In$_4$GaP$_4$Sb (Imm2, No. 44) / r²SCAN / transverse speed of sound in a polycrystal 2.595 km/s / elastic Debye temperature 289.6 K
Ta$_2$NbP$_3$, (10-10) slab, ~10 Å thick ({11-20} of the parent hexagonal lattice) / HSE06 / calculated band gap 0.0 eV
HgZn$_2$S$_2$Te (Imm2, No. 44) / HSE06 / calculated smallest direct gap 1.035 eV
Ti2Pt2Cu2InAl (P-4m2), Hf substituting for Ti (14-fold site), 1 in 8 / LDA (remark: doubtful: it includes the strain energy of another functional's geometry) / substitution energy -0.3 eV